Relaxed structures from a DFT study of these cases:
- the etch step (*Si)(*SiH)SiI2 + I2(g) → (*Si)SiI3 + *SiHI (I2 breaking the Si-Si chain bond; once the site has reacted with 1 HI) on Si(110), with one H on each top Si atom
- the etch step I2(g) → I (on the site's neighbour I) + I (on the site's neighbour Si), with the surface's Si-Si (the named bond) parted (the first reaction of I2 near the Si-Si chain bond of (*Si)(*SiH)SiI2; once the site has reacted with 1 HI) on Si(110), with one H on each top Si atom

They can include metastable forms, forms that only their symmetry keeps from distorting, and reference structures, such as a clean host or a free molecule. Many lattices were held, and may come from another functional. Learned potentials proposed many of the starting structures, and made any amorphous part.

A slab (24 H, 4 I and 60 Si atoms), relaxed in r2SCAN+rVV10 with the first 24 atoms held:
88
Lattice="11.531 0 0 0 10.8715 0 0 0 27.5" pbc="T T F"
H 0 0.874 6
H 3.844 0.874 6
H 7.687 0.874 6
H 1.922 3.203 6
H 5.766 3.203 6
H 9.609 3.203 6
H 0 6.309 6
H 3.844 6.309 6
H 7.687 6.309 6
H 1.922 8.639 6
H 5.766 8.639 6
H 9.609 8.639 6
Si 0 0 7.214
Si 3.844 0 7.214
Si 7.687 0 7.214
Si 1.922 4.077 7.214
Si 5.766 4.077 7.214
Si 9.609 4.077 7.214
Si 0 5.436 7.214
Si 3.844 5.436 7.214
Si 7.687 5.436 7.214
Si 1.922 9.513 7.214
Si 5.766 9.513 7.214
Si 9.609 9.513 7.214
Si 11.524 1.34 9.133
Si 3.838 1.35 9.145
Si 7.677 1.352 9.119
Si 1.915 2.711 9.134
Si 5.752 2.706 9.114
Si 9.607 2.704 9.112
Si 0.021 6.809 9.128
Si 3.844 6.788 9.138
Si 7.691 6.829 9.085
Si 1.95 8.178 9.148
Si 5.749 8.162 9.132
Si 9.622 8.153 9.119
Si 5.785 4.091 11.002
Si 9.609 4.083 11.005
Si 11.529 5.441 11.038
Si 7.686 5.452 10.952
Si 7.67 10.832 11.012
Si 11.522 10.817 11.037
Si 3.885 0.093 11.146
Si 1.917 4.077 11.05
Si 3.839 5.429 11.069
Si 1.957 9.538 11.088
Si 5.735 9.497 11.074
Si 9.576 9.46 11.065
Si 0.056 1.319 12.921
Si 7.747 1.347 12.881
Si 9.68 2.658 12.868
Si 1.935 2.734 12.98
Si 6.03 2.941 13.029
Si 7.568 6.656 12.952
Si 3.774 6.78 13.016
Si 11.464 6.788 12.966
Si 5.719 8.113 12.998
Si 9.507 8.07 12.99
Si 1.869 8.161 13.004
Si 3.992 1.553 13.09
Si 7.216 4.736 14.348
Si 7.7 0.009 14.8
Si 9.4 3.966 14.773
Si 11.503 10.866 14.847
Si 3.88 0.045 14.903
Si 1.617 4.067 14.893
H 4.606 4.31 14.868
Si 3.55 5.353 14.892
Si 11.246 5.419 14.86
Si 5.786 9.541 14.864
Si 9.588 9.502 14.855
Si 1.926 9.587 14.878
H 6.541 5.137 15.611
H 7.689 0.891 16.004
H 11.446 0.881 16.049
H 9.469 3.079 15.975
H 1.687 3.192 16.103
H 11.242 6.272 16.086
H 5.86 8.723 16.108
H 9.572 8.68 16.105
H 1.924 8.758 16.116
H 3.89 0.828 16.178
H 7.031 2.951 16.777
I 3.843 6.437 17.089
Si 7.279 3.154 18.216
I 8.124 5.42 18.523
I 8.943 1.528 18.944
I 5.17 2.808 19.374

A slab (24 H, 4 I and 60 Si atoms), relaxed in r2SCAN+rVV10 with the first 24 atoms held:
88
Lattice="11.531 0 0 0 10.8715 0 0 0 30" pbc="T T F"
H 0 0.874 6
H 3.844 0.874 6
H 7.687 0.874 6
H 1.922 3.203 6
H 5.766 3.203 6
H 9.609 3.203 6
H 0 6.309 6
H 3.844 6.309 6
H 7.687 6.309 6
H 1.922 8.639 6
H 5.766 8.639 6
H 9.609 8.639 6
Si 0 0 7.214
Si 3.844 0 7.214
Si 7.687 0 7.214
Si 1.922 4.077 7.214
Si 5.766 4.077 7.214
Si 9.609 4.077 7.214
Si 0 5.436 7.214
Si 3.844 5.436 7.214
Si 7.687 5.436 7.214
Si 1.922 9.513 7.214
Si 5.766 9.513 7.214
Si 9.609 9.513 7.214
Si 0.018 1.37 9.111
Si 3.857 1.369 9.126
Si 7.668 1.369 9.129
Si 1.935 2.718 9.112
Si 9.609 2.697 9.108
Si 3.852 6.779 9.145
Si 7.67 6.785 9.118
Si 11.526 6.799 9.112
Si 1.929 8.145 9.121
Si 5.76 8.156 9.125
Si 9.595 8.156 9.125
Si 5.765 2.744 9.195
Si 0.021 0.019 11.021
Si 3.846 0.02 11.044
Si 9.603 4.049 11.012
Si 1.925 4.056 11.034
Si 7.689 5.401 11.016
Si 11.523 5.405 10.995
Si 1.943 9.52 11.022
Si 5.752 9.518 11.04
Si 9.603 9.602 10.983
Si 7.652 0.043 11.066
Si 3.847 5.406 11.073
Si 5.757 4.046 11.221
Si 7.792 6.881 12.801
Si 11.524 6.863 12.811
Si 9.587 2.713 12.943
Si 1.95 8.117 12.899
Si 5.804 8.101 12.911
Si 9.659 8.262 12.862
Si 3.799 1.296 13.028
Si 7.659 1.351 13.049
Si 11.51 1.351 12.955
Si 1.895 2.704 12.954
Si 3.877 6.74 12.998
Si 5.699 2.664 13.257
H 6.514 5.01 14.63
Si 11.482 5.583 14.718
Si 7.877 5.654 14.748
Si 1.752 4.142 14.794
Si 9.656 4.152 14.783
Si 1.869 9.41 14.827
Si 5.802 9.4 14.836
Si 3.833 10.645 14.824
Si 9.642 9.499 14.855
Si 0.019 10.847 14.858
Si 7.693 10.785 14.907
Si 3.724 5.411 14.978
Si 5.274 3.711 15.537
H 7.843 6.581 15.906
H 1.4 3.308 15.964
H 9.796 3.334 16.015
H 11.492 6.415 15.959
H 1.812 8.51 16.015
H 5.787 8.513 16.039
H 9.681 8.561 16.015
H 3.863 0.509 16.102
H 0.066 0.831 16.081
H 7.662 0.752 16.142
H 3.611 6.364 16.139
I 7.067 3.823 17.308
I 3.749 2.718 17.38
I 3.046 6.914 18.494
I 2.434 8.14 20.814

A slab (24 H, 4 I and 60 Si atoms), relaxed in r2SCAN+rVV10 with the first 24 atoms held:
88
Lattice="11.531 0 0 0 10.8715 0 0 0 30" pbc="T T F"
H 0 0.874 6
H 3.844 0.874 6
H 7.687 0.874 6
H 1.922 3.203 6
H 5.766 3.203 6
H 9.609 3.203 6
H 0 6.309 6
H 3.844 6.309 6
H 7.687 6.309 6
H 1.922 8.639 6
H 5.766 8.639 6
H 9.609 8.639 6
Si 0 0 7.214
Si 3.844 0 7.214
Si 7.687 0 7.214
Si 1.922 4.077 7.214
Si 5.766 4.077 7.214
Si 9.609 4.077 7.214
Si 0 5.436 7.214
Si 3.844 5.436 7.214
Si 7.687 5.436 7.214
Si 1.922 9.513 7.214
Si 5.766 9.513 7.214
Si 9.609 9.513 7.214
Si 0 1.372 9.105
Si 3.859 1.364 9.141
Si 7.665 1.369 9.117
Si 1.931 2.711 9.119
Si 9.599 2.704 9.099
Si 0.012 6.803 9.107
Si 3.855 6.776 9.139
Si 7.67 6.785 9.136
Si 9.602 8.138 9.116
Si 1.942 8.158 9.126
Si 5.757 8.155 9.127
Si 5.76 2.745 9.194
Si 7.669 0.001 11.014
Si 11.524 0.012 11.004
Si 1.93 4.053 11.042
Si 9.605 4.073 10.989
Si 0.004 5.409 10.985
Si 5.754 9.505 11.05
Si 9.593 9.54 10.992
Si 1.935 9.573 11.006
Si 3.868 0.049 11.094
Si 3.842 5.413 11.07
Si 7.679 5.406 11.051
Si 5.766 4.044 11.223
Si 11.5 6.862 12.802
Si 11.53 1.357 12.917
Si 9.617 2.707 12.877
Si 7.692 6.795 12.933
Si 3.762 6.851 12.924
Si 5.749 8.11 12.949
Si 1.862 8.214 12.888
Si 9.593 8.188 12.892
Si 7.729 1.312 12.954
Si 1.922 2.703 12.969
Si 3.862 1.339 13.104
Si 5.841 2.657 13.242
H 4.769 4.615 14.729
Si 11.462 5.581 14.703
Si 11.496 0.035 14.835
Si 1.703 4.105 14.832
Si 9.702 4.073 14.756
Si 3.549 5.51 14.824
Si 1.811 9.491 14.837
Si 5.8 9.452 14.841
Si 9.645 9.484 14.832
Si 7.715 10.773 14.81
Si 7.962 5.597 14.939
Si 3.81 10.679 14.908
H 6.556 4.986 15.356
Si 5.965 3.411 15.728
H 10.023 3.241 15.936
H 11.424 6.4 15.949
H 7.698 0.728 16.042
H 11.48 0.903 16.047
H 1.647 8.595 16.01
H 9.683 8.593 16.028
H 1.424 3.319 16.062
H 8.135 6.497 16.11
H 5.955 8.603 16.051
H 3.809 0.524 16.2
I 3.788 6.731 16.936
I 4.012 2.917 17.285
I 7.702 3.063 17.564
I 1.577 1.703 18.633

A slab (24 H, 4 I and 60 Si atoms), relaxed in r2SCAN+rVV10 with the first 24 atoms held:
88
Lattice="11.531 0 0 0 10.8715 0 0 0 30" pbc="T T F"
H 0 0.874 6
H 3.844 0.874 6
H 7.687 0.874 6
H 1.922 3.203 6
H 5.766 3.203 6
H 9.609 3.203 6
H 0 6.309 6
H 3.844 6.309 6
H 7.687 6.309 6
H 1.922 8.639 6
H 5.766 8.639 6
H 9.609 8.639 6
Si 0 0 7.214
Si 3.844 0 7.214
Si 7.687 0 7.214
Si 1.922 4.077 7.214
Si 5.766 4.077 7.214
Si 9.609 4.077 7.214
Si 0 5.436 7.214
Si 3.844 5.436 7.214
Si 7.687 5.436 7.214
Si 1.922 9.513 7.214
Si 5.766 9.513 7.214
Si 9.609 9.513 7.214
Si 0.018 1.369 9.112
Si 3.855 1.368 9.127
Si 7.669 1.369 9.128
Si 1.935 2.718 9.114
Si 9.609 2.695 9.106
Si 3.851 6.778 9.147
Si 7.672 6.787 9.112
Si 11.527 6.802 9.11
Si 1.93 8.148 9.125
Si 5.759 8.156 9.125
Si 9.596 8.157 9.127
Si 5.764 2.741 9.192
Si 0.02 0.022 11.027
Si 3.848 0.024 11.049
Si 9.607 4.044 11.012
Si 1.925 4.053 11.039
Si 7.691 5.394 11
Si 11.524 5.403 10.986
Si 1.94 9.523 11.031
Si 5.753 9.521 11.037
Si 9.604 9.6 10.988
Si 7.653 0.045 11.066
Si 3.847 5.406 11.078
Si 5.757 4.046 11.215
Si 11.517 6.848 12.806
Si 7.78 6.881 12.773
Si 1.938 8.111 12.903
Si 5.797 8.106 12.906
Si 9.655 8.254 12.868
Si 3.805 1.3 13.038
Si 11.513 1.347 12.968
Si 7.67 1.355 13.049
Si 1.9 2.702 12.964
Si 9.595 2.721 12.953
Si 3.871 6.745 13
Si 5.71 2.669 13.251
H 6.533 4.961 14.592
Si 11.495 5.579 14.722
Si 7.874 5.664 14.716
Si 1.772 4.144 14.801
Si 9.655 4.161 14.802
Si 1.87 9.397 14.835
Si 5.808 9.404 14.831
Si 3.831 10.635 14.822
Si 9.638 9.486 14.867
Si 0.019 10.833 14.869
Si 7.698 10.79 14.908
Si 3.714 5.461 15.004
Si 5.308 3.788 15.496
H 0.021 6.457 15.924
H 7.752 6.597 15.859
H 1.439 3.323 15.988
H 9.733 3.327 16.029
H 1.829 8.514 16.038
H 5.799 8.515 16.032
H 9.666 8.541 16.023
H 3.849 0.474 16.113
H 0.06 0.82 16.091
H 7.66 0.766 16.138
H 3.58 6.382 16.169
I 3.843 2.708 17.345
I 7.043 3.938 17.431
I 9.49 5.911 18.309
I 0.116 7.46 19

A slab (24 H, 4 I and 60 Si atoms), relaxed in r2SCAN+rVV10 with the first 24 atoms held:
88
Lattice="11.531 0 0 0 10.8715 0 0 0 30" pbc="T T F"
H 0 0.874 6
H 3.844 0.874 6
H 7.687 0.874 6
H 1.922 3.203 6
H 5.766 3.203 6
H 9.609 3.203 6
H 0 6.309 6
H 3.844 6.309 6
H 7.687 6.309 6
H 1.922 8.639 6
H 5.766 8.639 6
H 9.609 8.639 6
Si 0 0 7.214
Si 3.844 0 7.214
Si 7.687 0 7.214
Si 1.922 4.077 7.214
Si 5.766 4.077 7.214
Si 9.609 4.077 7.214
Si 0 5.436 7.214
Si 3.844 5.436 7.214
Si 7.687 5.436 7.214
Si 1.922 9.513 7.214
Si 5.766 9.513 7.214
Si 9.609 9.513 7.214
Si 0.019 1.369 9.108
Si 3.856 1.369 9.126
Si 7.669 1.369 9.127
Si 1.934 2.72 9.113
Si 9.61 2.696 9.105
Si 3.852 6.777 9.147
Si 7.671 6.785 9.117
Si 11.527 6.801 9.113
Si 1.931 8.146 9.124
Si 5.759 8.154 9.123
Si 9.595 8.156 9.128
Si 5.765 2.743 9.194
Si 0.024 0.016 11.015
Si 3.848 0.021 11.043
Si 9.606 4.05 11.006
Si 1.925 4.058 11.035
Si 7.691 5.401 11.014
Si 11.524 5.41 10.997
Si 1.946 9.517 11.031
Si 5.752 9.516 11.036
Si 9.605 9.599 10.99
Si 7.651 0.04 11.059
Si 3.846 5.408 11.079
Si 5.757 4.049 11.221
Si 7.789 6.885 12.798
Si 11.523 6.865 12.82
Si 11.516 1.348 12.944
Si 9.592 2.709 12.93
Si 1.951 8.115 12.914
Si 5.797 8.096 12.904
Si 9.657 8.268 12.881
Si 3.804 1.3 13.027
Si 7.661 1.354 13.036
Si 1.9 2.704 12.954
Si 3.875 6.73 13.013
Si 5.705 2.668 13.256
H 6.532 5.007 14.665
Si 11.492 5.572 14.718
Si 7.894 5.66 14.742
Si 1.768 4.135 14.8
Si 9.66 4.147 14.767
Si 1.871 9.418 14.838
Si 5.802 9.4 14.819
Si 3.837 10.648 14.82
Si 9.642 9.522 14.873
Si 7.682 10.795 14.893
Si 0.026 10.862 14.855
Si 3.723 5.432 15.018
Si 5.275 3.716 15.543
H 7.885 6.585 15.903
H 1.41 3.302 15.972
H 9.786 3.324 15.995
H 11.494 6.403 15.959
H 1.823 8.538 16.043
H 5.797 8.518 16.026
H 9.679 8.589 16.037
H 3.878 0.501 16.105
H 7.605 0.777 16.113
H 0.084 0.877 16.052
H 3.583 6.36 16.178
I 3.776 2.704 17.392
I 7.095 3.863 17.362
I 9.506 1.655 18.503
I 0.279 0.498 19.322

A slab (24 H, 4 I and 60 Si atoms), relaxed in r2SCAN+rVV10 with the first 24 atoms held:
88
Lattice="11.531 0 0 0 10.8715 0 0 0 30" pbc="T T F"
H 0 0.874 6
H 3.844 0.874 6
H 7.687 0.874 6
H 1.922 3.203 6
H 5.766 3.203 6
H 9.609 3.203 6
H 0 6.309 6
H 3.844 6.309 6
H 7.687 6.309 6
H 1.922 8.639 6
H 5.766 8.639 6
H 9.609 8.639 6
Si 0 0 7.214
Si 3.844 0 7.214
Si 7.687 0 7.214
Si 1.922 4.077 7.214
Si 5.766 4.077 7.214
Si 9.609 4.077 7.214
Si 0 5.436 7.214
Si 3.844 5.436 7.214
Si 7.687 5.436 7.214
Si 1.922 9.513 7.214
Si 5.766 9.513 7.214
Si 9.609 9.513 7.214
Si 0.018 1.369 9.113
Si 3.856 1.371 9.117
Si 7.67 1.367 9.129
Si 1.934 2.72 9.113
Si 9.608 2.699 9.109
Si 3.853 6.778 9.148
Si 7.672 6.786 9.118
Si 11.526 6.801 9.113
Si 1.93 8.144 9.124
Si 5.761 8.154 9.125
Si 9.595 8.157 9.126
Si 5.767 2.742 9.19
Si 0.023 0.015 11.024
Si 3.849 0.018 11.025
Si 1.926 4.063 11.032
Si 9.602 4.052 11.015
Si 7.687 5.407 11.02
Si 11.523 5.407 10.996
Si 1.945 9.515 11.029
Si 5.754 9.517 11.038
Si 9.606 9.594 10.99
Si 7.654 0.039 11.064
Si 3.851 5.412 11.084
Si 5.759 4.048 11.212
Si 7.774 6.892 12.806
Si 11.525 6.851 12.824
Si 1.901 2.706 12.946
Si 9.59 2.708 12.94
Si 1.949 8.11 12.911
Si 5.794 8.134 12.934
Si 9.659 8.252 12.874
Si 3.802 1.303 12.993
Si 7.667 1.342 13.047
Si 11.516 1.349 12.957
Si 3.884 6.743 13.017
Si 5.709 2.662 13.236
H 6.527 4.979 14.62
Si 11.499 5.561 14.729
Si 7.889 5.659 14.749
Si 1.786 4.132 14.798
Si 9.661 4.143 14.785
Si 1.871 9.415 14.828
Si 3.811 10.681 14.798
Si 5.786 9.442 14.868
Si 9.639 9.493 14.863
Si 0.015 10.843 14.861
Si 7.703 10.796 14.922
Si 3.725 5.444 15.023
Si 5.343 3.776 15.493
H 7.811 6.572 15.917
H 3.747 0.624 16.021
H 1.475 3.286 15.976
H 9.779 3.323 16.017
H 11.507 6.398 15.966
H 1.84 8.539 16.036
H 5.756 8.521 16.04
H 9.68 8.556 16.023
H 0.059 0.831 16.081
H 7.722 0.799 16.128
H 3.598 6.362 16.192
I 7.07 3.843 17.322
I 3.759 2.72 17.462
I 5.519 0.204 18.472
I 7.097 8.872 18.999

A slab (24 H, 4 I and 60 Si atoms), relaxed in r2SCAN+rVV10 with the first 24 atoms held:
88
Lattice="11.531 0 0 0 10.8715 0 0 0 30" pbc="T T F"
H 0 0.874 6
H 3.844 0.874 6
H 7.687 0.874 6
H 1.922 3.203 6
H 5.766 3.203 6
H 9.609 3.203 6
H 0 6.309 6
H 3.844 6.309 6
H 7.687 6.309 6
H 1.922 8.639 6
H 5.766 8.639 6
H 9.609 8.639 6
Si 0 0 7.214
Si 3.844 0 7.214
Si 7.687 0 7.214
Si 1.922 4.077 7.214
Si 5.766 4.077 7.214
Si 9.609 4.077 7.214
Si 0 5.436 7.214
Si 3.844 5.436 7.214
Si 7.687 5.436 7.214
Si 1.922 9.513 7.214
Si 5.766 9.513 7.214
Si 9.609 9.513 7.214
Si 0 1.376 9.117
Si 3.852 1.357 9.126
Si 7.688 1.361 9.125
Si 1.931 2.717 9.117
Si 5.774 2.727 9.131
Si 9.601 2.727 9.134
Si 3.845 6.801 9.121
Si 11.52 6.79 9.113
Si 1.907 8.141 9.114
Si 5.773 8.15 9.13
Si 9.601 8.146 9.119
Si 7.681 6.777 9.17
Si 11.524 0.029 11.033
Si 1.93 4.086 11.021
Si 0 5.428 11.019
Si 3.848 5.446 11.037
Si 1.889 9.499 11.021
Si 9.623 9.528 11.011
Si 3.823 10.81 11.003
Si 7.694 10.868 11.037
Si 5.763 4.079 11.064
Si 9.6 4.088 11.056
Si 5.779 9.498 11.054
Si 7.694 5.456 11.156
Si 3.75 1.251 12.92
Si 11.504 1.41 12.945
Si 5.671 2.546 12.859
Si 1.913 2.719 12.92
Si 0.014 6.77 12.931
Si 3.858 6.831 12.936
Si 1.913 8.153 12.944
Si 9.682 8.205 12.935
Si 7.68 1.343 12.962
Si 9.562 2.765 12.991
Si 5.795 8.174 13.006
Si 7.767 6.878 13.095
H 6.881 4.638 14.217
Si 5.586 3.956 14.676
Si 1.925 4.055 14.842
Si 3.81 5.445 14.817
Si 9.679 9.591 14.815
Si 0.041 0.066 14.85
Si 0.029 5.421 14.853
Si 1.893 9.503 14.861
Si 5.774 9.547 14.913
Si 3.811 10.829 14.881
Si 7.721 10.853 14.869
Si 9.609 4.092 14.956
Si 7.953 5.753 15.237
H 6.659 5.907 15.94
H 0.143 6.37 15.989
H 9.735 8.745 16.032
H 7.807 0.839 16.08
H 0.057 0.928 16.07
H 3.733 0.874 16.053
H 1.967 3.184 16.052
H 9.639 3.175 16.127
H 3.936 6.22 16.084
H 1.835 8.626 16.068
H 5.784 8.661 16.116
I 5.9 3.044 16.933
I 9.014 6.585 17.546
I 11.345 4.455 18.569
I 1.767 2.655 19.244
